{"formula": "LaMg6In2", "sg": "P4/mmm", "xc": "PBEsol+SOC", "DOS near EF (about ±0.2 eV) [states/eV per atom]": 0.426}
{"formula": "SrLa2S2F4", "sg": "I4/mmm", "case": "ε_biax = +1% in the (001) plane, all other strains zero", "xc": "HISS+SOC", "calculated direct band gap [eV]": 3.124, "energy relative to the unstrained structure [meV/atom]": 2.411, "average of the two in-plane principal stresses (tension taken as positive) [GPa]": 2.098}
{"formula": "ZnPbBi2", "sg": "I-42d", "xc": "r2SCAN", "volume [Å³ per atom]": 36.1}
{"formula": "InAlSTe", "sg": "Pm", "xc": "PBEsol", "mean electronic dielectric constant ε∞": 13.55, "directionally averaged long-wavelength refractive index": 3.681}